Computed values

rVV10 gives SrAu4P2 (R-3m) a formation energy of -0.26 eV/atom.
PET-MAD-S 1.6 (machine-learned potential) gives FrRb2Ag3Sb2 (R-3m) a formation energy of -0.41 eV/atom.
HSE06 predicts that ZrAuZn4 (P6/mmm) (remark: doubtful: it includes the strain energy of another functional's geometry) has a formation energy of -0.28 eV/atom.
LDA gives MgPb4S4Se (C2/m) a formation energy of -0.74 eV/atom.
r2SCAN+rVV10+SOC gives TiV2C2 (R-3m) a formation energy of -0.79 eV/atom.
r2SCAN gives Ta3TiRh2 (P4mm) a formation energy of -0.38 eV/atom.
PBEsol gives MgZrIrCo (F-43m) a formation energy of -0.48 eV/atom.
TPSS predicts that CsRbK2BeAs2 (R3m) (remark: doubtful: it includes the strain energy of another functional's geometry) has a formation energy of -0.42 eV/atom.
SCAN+rVV10 predicts that FrAg3S2 (P-3m1) has a formation energy of -0.51 eV/atom.
SCAN+rVV10 gives CoSnPb (Ima2) a formation energy of 0.23 eV/atom.
PET-MAD-S 1.6 (machine-learned potential) predicts that Ta3Ru (Cmcm) has a formation energy of -0.22 eV/atom.
MS0 predicts that Y2CuGa (Fm-3m) has a formation energy of -0.47 eV/atom.